Calculated properties

[r2SCAN+rVV10] amorphous SiBCN with 8 at.% H (Si28B24N54C8H10 model), reaction B-C + NH3 → B-NH2 + H-C of one molecule with one B-C bond, at one 1.64 Å bond picked for a low transition state and for a low product, with the attacked B bonded to 1 N and 2 C, and the leaving C to 2 B and 2 Si at angles of 91°, 117° and 121° to the bond, in the product (remark: the glass is a bond-switching model): atoms-in-molecules (AIM) charge on the B undergoing attack = 2.10 e, leaving C Bader charge = -2.05 e, partial charge (Bader) on the molecule's N = -1.63 e, Bader charge on the transferred H atom = 0.03 e